Simulation summary

C12H17ClN2OS in P-1 was studied in r²SCAN+rVV10 shifted to the HSE06 gap, where its refractive index at 589 nm (at 4° from a) equals 1.69, its refractive index at 589 nm (at 37° from b) equals 1.77 and its refractive index at 589 nm (at 49° from c) equals 1.91.
RbNp2Cl7 in Cmmm was studied in r²SCAN+rVV10 shifted to the HSE06 gap, where its refractive index at 589 nm (along a) equals 1.74, its refractive index at 589 nm (along b) equals 1.77 and its refractive index at 589 nm (along c) equals 1.76.
Within r²SCAN shifted to the HSE06 gap, CuHg(SeO3)2 in P21/c is found to have a refractive index at 589 nm (along b) of 1.89, a refractive index at 589 nm (at 9° from a) of 1.98 and a refractive index at 589 nm (nearly perpendicular to the ab plane) of 2.00.
Within r²SCAN+rVV10 shifted to the HSE06 gap, C15H15N5O2 in P-1 is found to have a refractive index at 589 nm (at 32° from a) of 1.80, a refractive index at 589 nm (at 42° from b) of 2.59 and a refractive index at 589 nm (at 26° from c) of 4.75.
Within r²SCAN+rVV10 shifted to the HSE06 gap, C6H14ClGdN10O7 in P-1 is found to have a refractive index at 589 nm (at 35° from c) of 1.60, a refractive index at 589 nm (at 34° from a) of 1.68 and a refractive index at 589 nm (at 31° from b) of 1.76.
Within r²SCAN+rVV10 shifted to the HSE06 gap, C6H7ClN2O3 in P21/c is found to have a refractive index at 589 nm (at 8° from a) of 1.58, a refractive index at 589 nm (along b) of 1.88 and a refractive index at 589 nm (nearly perpendicular to the ab plane) of 2.03.
Within r²SCAN+rVV10 shifted to the HSE06 gap, KSrScCl6 in P-31c is found to have a refractive index at 589 nm (across c) of 1.68 and a refractive index at 589 nm (along c) of 1.67.
Within r²SCAN shifted to the HSE06 gap+SOC, Cu2SnTe2 in C2/c is found to have a refractive index at 589 nm (at 20° from c) of 3.09, a refractive index at 589 nm (at 19° from a) of 3.49 and a refractive index at 589 nm (along b) of 4.99.
ilmenite silver antimonate in R-3 was studied in r²SCAN shifted to the HSE06 gap, where its refractive index at 589 nm (across c) equals 2.07 and its refractive index at 589 nm (along c) equals 2.10.
Within r²SCAN+rVV10 shifted to the HSE06 gap, K2Pu2SnS6 in C2/m is found to have a refractive index at 589 nm (along b) of 2.14, a refractive index at 589 nm (nearly perpendicular to the bc plane) of 2.66 and a refractive index at 589 nm (at 7° from c) of 2.15.
MgFe2SbO6 in P1 was studied in r²SCAN+U shifted to the HSE06 gap, where its refractive index at 589 nm (at 42° from a) equals 2.20, its refractive index at 589 nm (at 27° from b) equals 2.23 and its refractive index at 589 nm (at 52° from a) equals 2.25.
fergusonite terbium niobate was studied in r²SCAN shifted to the HSE06 gap, where its refractive index at 589 nm (along b) equals 2.09, its refractive index at 589 nm (nearly perpendicular to the bc plane) equals 2.12 and its refractive index at 589 nm (at 8° from c) equals 2.21.